First-principles data

PBEsol run on orthorhombic Ir-Cd compound IrCd4 [Ccce, #68] finished: formation energy = 0.24 eV/atom
OFR2 run on cubic Zn2Si (zinc silicide) [Fm-3m, #225] finished: formation energy = 0.12 eV/atom
r²SCAN+rVV10+SOC run on Nb2IrPtSi2 [Pmc21], 1 + 1 superlattice finished: formation energy = -0.89 eV/atom
PET-MAD-S 1.6 (machine-learned potential) run on TiRh4ZnCdAl [P4mm], 2 + 2 superlattice finished: formation energy = -0.72 eV/atom
optPBE-vdW run on BaNiPdGa [P21/m], 2 + 2 superlattice (remark: doubtful: it includes the strain energy of another functional's geometry) finished: formation energy = -0.51 eV/atom
HSE06 run on rhombohedral Mo-Ni-Pt compound Mo2Ni3Pt3 [R-3m, #166], 2 + 2 superlattice (remark: doubtful: it includes the strain energy of another functional's geometry) finished: formation energy = 0.10 eV/atom
MACE-MPA-0 (machine-learned potential) run on monoclinic Y-Sc-Ti-Co compound YScTi4Co2 [Pm, #6], 1 + 1 superlattice finished: formation energy = -0.14 eV/atom
PBEsol run on orthorhombic Sc-Ni-Ru-Ga compound Sc2NiRuGa2 [Pmma, #51], 1 + 1 superlattice finished: formation energy = -0.62 eV/atom
MACE-MPA-0 (machine-learned potential) run on monoclinic KGdSeS [P2/m, #10] finished: formation energy = -1.83 eV/atom
PBEsol run on triclinic Cu2InAlS2Se2 [P1, #1] finished: formation energy = -0.58 eV/atom
RPA@r²SCAN run on cubic Rh-Sn compound Rh3Sn [Pm-3m, #221] finished: formation energy = -0.27 eV/atom
PBEsol+D3(BJ) run on tetragonal cadmium germanium nitride (CdGeN2) [I-42d, #122] (remark: doubtful: it includes the strain energy of another functional's geometry) finished: formation energy = -0.12 eV/atom
PET-OMat-S (machine-learned potential) run on tetragonal W-Mo-Ru-Rh compound WMoRuRh [P4/mmm, #123], 2 + 2 superlattice finished: formation energy = -0.06 eV/atom
PBEsol run on monoclinic La-Pd-Al-Ga compound LaPdAlGa [C2/m, #12], 2 + 2 superlattice finished: formation energy = -0.76 eV/atom
MS0 run on tetragonal MnCu2Ag2ZnAl2 [P4/mmm, #123], 2 + 2 superlattice (remark: doubtful: it includes the strain energy of another functional's geometry) finished: formation energy = -0.17 eV/atom
optB86b-vdW run on orthorhombic Pd-Ag-Au compound PdAg2Au2 [Pmmn, #59], 2 + 2 superlattice (remark: doubtful: it includes the strain energy of another functional's geometry) finished: formation energy = -0.07 eV/atom
SevenNet-0 (machine-learned potential) run on trigonal CdZn2BiSb (cadmium zinc bismuth antimonide) [P-3m1, #164], 2 + 2 superlattice finished: formation energy = 0.03 eV/atom
r2SCAN run on orthorhombic Hf-Ir-Ni compound Hf2Ir3Ni3 [Pmmm, #47] finished: formation energy = -0.69 eV/atom
r2SCAN run on YLuCr2O8 [I-4m2], 1 + 1 superlattice finished: formation energy = -2.79 eV/atom
LDA run on antiperovskite Ba3SnO [Pm-3m, #221] finished: formation energy = -1.75 eV/atom
rSCAN run on monoclinic Ti-W-Al-Ga compound Ti2WAl2Ga [C2/m, #12] (remark: doubtful: it includes the strain energy of another functional's geometry) finished: formation energy = -0.29 eV/atom
PET-OMat-S (machine-learned potential) run on PbGe5 [P21/m] finished: formation energy = 0.12 eV/atom
MACE-MPA-0 (machine-learned potential) run on monoclinic bismuth orthoniobate (BiNbO4) [P2/c, #13] finished: formation energy = -2.24 eV/atom
r2SCAN run on monoclinic Zr8TeSe2S [Cm, #8], 1 + 1 superlattice finished: formation energy = -0.96 eV/atom
HSE06 run on orthorhombic Ta-Rh compound TaRh [Pmma, #51] finished: formation energy = -0.59 eV/atom
PET-OMAD-S (machine-learned potential) run on tetragonal AgIn3As2Se2 [P-4m2, #115] finished: formation energy = -0.28 eV/atom
PET-OMAD-S (machine-learned potential) run on CsPbAs [R3m] finished: formation energy = -0.35 eV/atom
GAM run on orthorhombic Pd-Ru compound Pd5Ru [Cmmm, #65] finished: formation energy = 0.15 eV/atom
MACE-MPA-0+D3(BJ) (machine-learned potential) run on orthorhombic CsTlNiSe2 (cesium thallium nickel selenide) [Imm2, #44] finished: formation energy = -0.55 eV/atom
MS1 run on monoclinic Rb2Al2AsP [P2/m, #10], 1 + 1 superlattice (remark: doubtful: it includes the strain energy of another functional's geometry) finished: formation energy = -0.53 eV/atom
r2SCAN run on Mn2AlIn [P4/mmm] (remark: doubtful) finished: formation energy = -0.09 eV/atom
AM05 run on monoclinic Pd2NiPtSi2 (palladium nickel platinum silicide) [P2_1/m, #11], 2 + 2 superlattice (remark: doubtful: it includes the strain energy of another functional's geometry) finished: formation energy = -0.73 eV/atom